BEEF-vdW predicts that Sr2RuAgZn6 (space group C2/m, no. 12) (remark: doubtful: it includes the strain energy of another functional's geometry) has an E_f of -0.10 eV/atom.
mBEEF predicts that Tl2AlF6 (space group C2/m, no. 12) (remark: doubtful: it includes the strain energy of another functional's geometry) has an E_f of -2.69 eV/atom.
MACE-MPA-0 (machine-learned potential) gives Rb2ScRuO6 (space group Fm-3m, no. 225) an E_f of -1.83 eV/atom.
r²SCAN+D3(BJ) gives Hf2NbTe6 (space group P-31c) an E_f of -0.79 eV/atom.